{"compound": "PdTl2F6", "space_group": "P-3m1", "method": "r2SCAN", "ΔHf [eV per atom]": -1.82}
{"compound": "Cu₂B₂SSe₃", "space_group": "C2", "system": "C2-ordered, unlike-pair fraction 42%", "method": "MACE-MPA-0+D3(BJ) (machine-learned potential)", "ΔHf [eV per atom]": -0.19}
{"compound": "Cd₂GeSe₄", "space_group": "I4̄", "method": "PBEsol", "ΔHf [eV per atom]": -0.43}
{"compound": "HfTa₃CN₂", "space_group": "Imm2", "method": "LDA", "remark": "doubtful: it includes the strain energy of another functional's geometry", "ΔHf [eV per atom]": -1.21}
{"compound": "AlB₃N₂As₂", "space_group": "Pmm2", "method": "RPA@r²SCAN", "ΔHf [eV per atom]": 0.14}
{"compound": "NbSn4S8Se2", "space_group": "P3m1", "method": "rev-vdW-DF2", "ΔHf [eV per atom]": -0.57}
{"compound": "CaScSeS", "space_group": "R3m", "method": "PBEsol", "ΔHf [eV per atom]": -1.95}
{"compound": "AgPt", "space_group": "P4/mmm", "method": "WC", "ΔHf [eV per atom]": 0.05}
{"compound": "MgZn5Se6", "space_group": "P-62m", "method": "PET-OMat-S (machine-learned potential)", "ΔHf [eV per atom]": -0.63}
{"compound": "MnCo₄Pt", "space_group": "P2/m", "method": "PBEsol", "ΔHf [eV per atom]": 0.02}
{"compound": "In₆Al₂O", "space_group": "Fm3̄m", "method": "r2SCAN", "ΔHf [eV per atom]": -0.02}
{"compound": "YTi₂As₃", "space_group": "I4/mmm", "method": "PBEsol", "ΔHf [eV per atom]": -1.00}
{"compound": "Nb₂Ru₅Co", "space_group": "Pmmm", "method": "PBEsol", "ΔHf [eV per atom]": -0.14}
{"compound": "Ru₆Al₅Si", "space_group": "Cmmm", "method": "r2SCAN", "ΔHf [eV per atom]": -0.75}
{"compound": "Y₃TaS₇", "space_group": "Cmcm", "method": "r2SCAN", "ΔHf [eV per atom]": -1.90}
{"compound": "HfZr₂Ag₃", "space_group": "I4/mmm", "method": "r2SCAN", "ΔHf [eV per atom]": 0.03}
{"compound": "CaPdSn6", "space_group": "P4/mmm", "method": "PBEsol", "ΔHf [eV per atom]": -0.27}
{"compound": "LaAuCdAs₂", "space_group": "P3m1", "method": "rSCAN", "remark": "doubtful: it includes the strain energy of another functional's geometry", "ΔHf [eV per atom]": -0.82}
{"compound": "Hf₂NbVN₄", "space_group": "P1̄", "system": "P1̄-ordered, unlike-pair fraction 80%", "method": "r²SCAN+SOC", "remark": "doubtful: it includes the strain energy of another functional's geometry", "ΔHf [eV per atom]": -1.55}
{"compound": "Li2HAsS4", "space_group": "P1", "method": "r²SCAN+D3(BJ)", "remark": "doubtful: it includes the strain energy of another functional's geometry", "ΔHf [eV per atom]": -0.70}
{"compound": "LiBa₄Nb₃O₁₂", "space_group": "Im3̄m", "method": "HSE06", "ΔHf [eV per atom]": -2.99}
{"compound": "Hf₄TiAl₃", "space_group": "Fmmm", "method": "PBEsol", "ΔHf [eV per atom]": -0.27}
{"compound": "lead disulfide", "space_group": "I4/mcm", "method": "SCAN+rVV10", "ΔHf [eV per atom]": -0.41}
{"compound": "Ta₂MoAl₇Co", "space_group": "Cm", "method": "HSE06", "ΔHf [eV per atom]": -0.23}